Computed values

In3AlO6 [R3, no. 146], Hg-for-In substitution (Hg_In) (site 3 of 3), 1-in-12 replacement
functional: DFT-r2SCAN
net spin magnetisation per cell: 0.999 μ_B
largest atomic spin magnetic moment: 0.113 μ_B

BP [Imm2, no. 44], neutral vacancy on the B sublattice (V_B), 32-atom simulation cell, -1.2% equibiaxial strain parallel to (110)
functional: HSEsol
remark: doubtful
net spin magnetisation per cell: 0.250 μ_B
largest atomic spin magnetic moment: 0.042 μ_B